First-principles data

near-interface Ga dangling bond backed by three As, Al₂O₃ on In₀.₅Ga₀.₅As(110), 1.2 Å into the In0.5Ga0.5As from interface 1, the upper (110) face of In0.5Ga0.5As against Al2O3, total charge 0, reaction: Ga• + NH3 → Ga-NH2 + H by LC-ωPBE (remark: one path at one site in one model; the dangling bond's spin starts on another atom; the released atom ends up bonded, not free; not checked against measurements) => initial-state energy relative to the isolated neutral dangling bond and gas-phase NH₃ -0.03 eV, E_TS relative to neutral DB + NH₃(g) 1.26 eV, energy change from the isolated neutral dangling bond and gaseous NH₃ to the final state -0.63 eV
inward diffusion of H at the Al-terminated γ-TiAl(110) surface, indices of the four-atom cell, the most weakly bound atom of an adsorbed layer of 10.2 H atoms/nm² (7 per cell), with the others left on the surface, from its most stable site on the surface to that up to 2.15 Å deep by rev-vdW-DF2 (remark: not checked against measurements; rough, as the saddle is mainly a motion of other atoms) => ZPE correction to the activation energy 0.01 eV, pre-exp. factor (300 °C) 6.1e+12 s⁻¹
bare Ge(100), with buckled dimers (p(2×2)), band of the Hf-N stretch of N bonded to two C and Hf (mixed with the rock of CH3 bonded to N; symmetric N-C stretch of CH3 bonded to N; one mode per cell) at the reacting site after the step Hf(NMe2)4 → Hf(NMe2)3* + NMe2*, 1.3 nm² cell by r²SCAN+rVV10 (remark: the product may have lower forms) => ν̃_harm 552 1/cm, harmonic freq. (deuterated, H → D) 490 1/cm
amorphous indium zinc oxide with an atomic In:Zn ratio of 1:2, In atom (bonded to 5 O; 3.72 Å from the defect) at an O vacancy holding one H (charge -1; as H on metal; the missing O was bonded to 3 In and 1 Zn; nearest metals In at 2.2 Å, In at 2.2 Å, Zn at 2.3 Å, In at 2.3 Å and In at 3.1 Å) by LAK on r²SCAN geometries (remark: such values missed their lab check, which had only other elements; a learned potential made the glass; it may ionize in a larger cell; metals trap two of the electrons, and in HSE06 such forms are almost never as stable as charge +1) => C_Q(¹¹⁵In) 185 MHz
GaN(0001), with three F for every four top Ga atoms, after adsorbing 1.9 HF per nm², 1.05 nm² cell by r²SCAN+rVV10 (remark: a rebuilt layer, which a real surface needn't reach; the polar slab has an unscreened field) => q_F from Bader charge analysis, averaged over added F with 1 Ga in the first coordination shell -0.77 e, mean F-Ga bond length for added F bonded to 1 Ga 1.830 Å
sublimation In2(C5H9O2)2(C4H9)4(s) → In2(C5H9O2)2(C4H9)4(g) (C5H9O2 has SMILES [O-]CC1CCCO1, C4H9 has SMILES [CH2-]C(C)C), molecular crystal (hypothetical), prototype: Al analogue, space group: P1̄, f.u. per primitive cell: 1 by PBE0-D4//rev-vdW-DF2 (remark: the same calculation in rev-vdW-DF2 missed its lab check on differences between like compounds) => energy of sublimation in the static-lattice approximation 143.9 kJ/mol, solid-to-gas enthalpy change at 298 K 141.2 kJ/mol, ΔE_disp (D4 part of the static sublimation energy) 161.3 kJ/mol
reaction Co(iPr-dad)2* → Co(CH3CH(CH3)NCHCNCH(CH3)CH3)(iPr-dad)* + H* on Co/Si-terminated CoSi(100) precovered with 2.6 CH3 per nm², 1.56 nm² cell, iPr-dad: 1,4-diisopropyl-1,4-diazabutadiene by harmonic transition-state theory on rev-vdW-DF2 (remark: this method missed its lab check on clean surfaces' barriers; any barrier to entering the layer is left out; may be too fast, as any rise to the separated fragments isn't counted) => log10 γ (reaction probability per gas-phase collision with the surface, no blocking by the layer, 300 °C) 0.0
amorphous Si₃N₄ bearing 4.3 NH₂ groups and 4.3 NH groups per square nanometer, C atom (in a molecule with no bond to the surface; bonded to 3 H and C; one of 2 alike) of intact adsorbed Ru(EtCp)2, areal coverage of 0.86 per square nanometer by r²SCAN ΔSCF on r²SCAN+rVV10 geometries (remark: not checked against measurements; one small patch, and a learned potential made the glass; the surface is metastable, as it has a lower form) => core-level C 1s binding-energy shift (relative to C bonded to 3 H and C in gaseous Ru(EtCp)2) -1.13 eV, initial-state part of the C 1s shift (relative to C bonded to 3 H and C in gaseous Ru(EtCp)2) -0.25 eV, final-state (screening) part of the C 1s shift (relative to C bonded to 3 H and C in gaseous Ru(EtCp)2) -0.88 eV
NH-decorated O vacancy near the interface of amorphous Al₂O₃ on a β-Ga₂O₃(2̄01) substrate, z = 1.1 Å into amorphous Al₂O₃, with z = 0 at interface 1 by HSE06 (remark: one site in one model; the passivant doesn't stay bonded at the defect; not checked against measurements) => binding energy with respect to a gas-phase NH radical, positive when bound, with charge q = +1 before and after 5.24 eV
gaseous Si(NMe2)4, name: tetrakis(dimethylamino)silane by binary-encounter-Bethe (BEB) theory on G0W0 levels//ωB97X-D3(BJ) (remark: not checked against measurements) => electron-impact ionisation rate coefficient for Maxwellian electrons at kT = 2 eV 1.4e-15 m³/s, electron-impact ionisation rate coefficient for Maxwellian electrons at kT = 3 eV 9.4e-15 m³/s, electron-impact ionisation rate coefficient for Maxwellian electrons at kT = 5 eV 5.5e-14 m³/s, electron-impact ionisation rate coefficient for Maxwellian electrons at kT = 10 eV 2.7e-13 m³/s
α-quartz SiO₂, defect pair of a Zr-on-Si substitution and a Ga-on-Si substitution (Zr_Si–Ga_Si), charge 0, spin 1/2, about C1 symmetry, nucleus: Ga with 4 O at 1.75 to 1.93 Å, part of the defect, 1.93 Å from the atom with the most spin by HSE06 (remark: HSE06, which gave the structure, may spread the hole too far) => e²qQ/h for ⁶⁹Ga 57.9 MHz, asymmetry of the EFG tensor 0.48, atomic spin population (Voronoi partitioning) -0.010 electrons, s-projected spin magnetization within the atom's PAW sphere -0.004 electrons, atomic p spin population ρ_p (PAW sphere) -0.010 electrons
Ti–O bond cleavage in Ti(OH)₃-OTi(OH)₃ (a cluster model of TiO₂) by F⁻ in aqueous solution, 4 additional explicit H₂O, etchant at 1 mol L⁻¹, path starting with binding of the new group at the metal center by ωB97M-V/SMD//B3LYP-D4 (remark: this method missed its lab check; the metal has fewer neighbors than in many solids, so may react far more easily than its film; the metal may hold too few waters; ωB97M-V's barriers on metals are below measured ones; forms with a further bridge, which can be much lower, were left out) => Gibbs free energy of activation ΔG‡ at 25 °C for the greatest climb from the reactants or any previously reached minimum 37.3 kJ/mol, common logarithm of the transition-state theory (TST) rate per bond per second in 1 molar etchant at 25 °C 6.3